{"compound": "Mg4Be3Si3O13", "space_group": "P-43n, cubic", "method": "r2SCAN+rVV10", "enthalpy of formation [eV per atom]": -3.04}
{"compound": "Ga4GeAs3", "space_group": "P-43m, cubic", "method": "r²SCAN", "enthalpy of formation [eV per atom]": -0.27}
{"compound": "B2 LiTl", "method": "r²SCAN", "enthalpy of formation [eV per atom]": -0.25, "experimental value": "formation enthalpy = -53.6 kJ/mol (B2)"}
{"compound": "monolithium phosphate", "space_group": "Pna21, orthorhombic", "method": "r²SCAN", "enthalpy of formation [eV per atom]": -1.96, "experimental value": "formation enthalpy = -1586.6 kJ/mol (298 K)"}
{"compound": "Ba2OTe", "space_group": "I-42d, tetragonal", "method": "r2SCANh", "enthalpy of formation [eV per atom]": -2.38}
{"compound": "Sr2TiTaO5S", "space_group": "P4mm, tetragonal", "method": "r²SCAN", "enthalpy of formation [eV per atom]": -3.06}
{"compound": "thallium(I) tellurite", "space_group": "P3, trigonal", "method": "r²SCAN", "enthalpy of formation [eV per atom]": -0.93}
{"compound": "Sr2Pb2TeBr6", "space_group": "Imm2, orthorhombic", "method": "HSE06+D3", "enthalpy of formation [eV per atom]": -1.61}
{"compound": "vanadium dioxide fluoride", "space_group": "Pna21, orthorhombic", "method": "r2SCAN+rVV10", "enthalpy of formation [eV per atom]": -2.67}
{"compound": "NaSb3O4I2", "space_group": "Amm2", "method": "r²SCAN", "enthalpy of formation [eV per atom]": -1.25}
{"compound": "Rb2CdO2", "space_group": "Pbcn, orthorhombic", "method": "r²SCAN", "enthalpy of formation [eV per atom]": -1.25}
{"compound": "Sc2Pt2SnTe", "space_group": "P-4m2", "method": "optB86b-vdW", "enthalpy of formation [eV per atom]": -1.09}
{"compound": "Ti2Nb4ReBi", "space_group": "Pmmm", "method": "r²SCAN", "enthalpy of formation [eV per atom]": -0.10}
{"compound": "Li3Sc(BO3)2", "space_group": "P-1, triclinic", "method": "GGA-PBEsol", "enthalpy of formation [eV per atom]": -2.63}
{"compound": "ThMgTl", "space_group": "P-62m, hexagonal", "method": "r²SCAN", "enthalpy of formation [eV per atom]": -0.20}
{"compound": "Li2SnGeS4", "space_group": "Cm, monoclinic", "method": "r2SCAN+rVV10", "enthalpy of formation [eV per atom]": -0.89}
{"compound": "rocksalt mercury(II) selenide", "method": "r2SCAN+rVV10", "enthalpy of formation [eV per atom]": -0.14, "experimental value": "HgSe (sphalerite, F-43m): formation enthalpy = -59.413 kJ/mol, or -0.30789 eV/atom (298 K)"}
{"compound": "CsRuHgAs", "space_group": "Cmce, orthorhombic", "method": "r²SCAN", "enthalpy of formation [eV per atom]": -0.40}
{"compound": "YRuGa", "space_group": "Pnma, orthorhombic", "method": "r²SCAN", "enthalpy of formation [eV per atom]": -0.61}
{"compound": "Na4ZnP2", "space_group": "R-3m, rhombohedral", "method": "r2SCAN+rVV10", "enthalpy of formation [eV per atom]": -0.49}
{"compound": "KSnVO4", "space_group": "Cmcm", "method": "r2SCAN+rVV10", "enthalpy of formation [eV per atom]": -2.19}
{"compound": "ilmenite-type calcium metastannate", "method": "r²SCAN", "enthalpy of formation [eV per atom]": -2.49}
{"compound": "SrGeP2", "space_group": "I-42d, tetragonal", "method": "r²SCAN", "enthalpy of formation [eV per atom]": -0.68}
{"compound": "ThSeS", "space_group": "Pnma", "method": "HSE", "enthalpy of formation [eV per atom]": -2.17}